Simulation summary

La4Fe3Si5 (space group Amm2) by PBE => highest spin magnetic moment among all atomic sites 1.770 μB
α-gallia (space group R-3c), +2.4% uniaxial strain along [0001], other dimensions held by PBE => strain energy E_s 5.459 meV/atom, longitudinal stress in uniaxial tension (+) or compression (−) 7.423 GPa
ScH2F (space group P4/mmm) by PBE => calculated smallest direct gap 2.220 eV
VNbO4 (space group Cm) by LDA => net magnetic moment μ 0.29 Bohr magnetons per atom
WMo2Si6 (space group C222) by PET-OMAD-S (machine-learned potential) (remark: without LO-TO splitting) => ω_max(Γ) 409 cm-1
rosiaite-type calcium metaantimonate, +0.8% biaxial strain in the (10-10) plane by PBEsol => calculated band gap 2.78 eV [experiment: unstrained CaSb2O6 (layered structure, P-31m): band gap 3.6 eV]
MnFe5Se6 (space group P-3m1), -1.2% biaxial strain in the (0001) plane by LDA => DOS near E_F (about ±0.4 eV) 1.022 states/eV per atom, spin polarisation in the vicinity of the Fermi level -2.58 %, highest spin magnetic moment among all atomic sites 2.340 μB, average in-plane stress (tensile positive) -3.105 GPa
SiCO4 (space group Cmmm) by r2SCAN+rVV10 => V/N 7.4 Å³ per atom
Ni3Pt (space group Pm-3m), on the lattice of Ni3Fe by revTPSS => calculated band gap 0.00 eV
Ga2AsSb (space group P3m1) by PET-MAD-S 1.6 (machine-learned potential) => formation enthalpy -0.30 eV atom⁻¹
C15 NbCo2, -1.5% biaxial strain in the (001) plane by PBE => mass density 9.379 g/cm^3, mean nearest-neighbour (NN) spacing 2.477 Å, shortest center-to-vertex distance in the Nb coordination polyhedron 2.751 Å, longest Nb–X distance (X = first-shell neighbor) 2.895 Å, strain along the (001) plane normal 1.471 %
Pd4GeSi (space group P-6) by r²SCAN => DOS near E_F (about ±0.4 eV) 0.209 states/eV per atom
AgAl (space group P-6m2), +1.6% biaxial strain in the (0001) plane by revPBE+D3(BJ)+SOC => DOS near E_F (about ±0.2 eV) 0.247 states/eV per atom, mean carrier speed at the Fermi energy 9.559 10⁵ m/s
Pb2ZrHfO6 (space group Pm) by LDA (remark: doubtful) => electron effective mass m* 0.33 mₑ
HfNb2Mo3N6 (space group P3m1), +3% uniaxial strain along [1-100] by PET-MAD-S 1.6 (machine-learned potential) => V/N 10.8 Å³ per atom
YGaN2 (space group P4/mmm) by PBEsol => formation enthalpy -0.78 eV atom⁻¹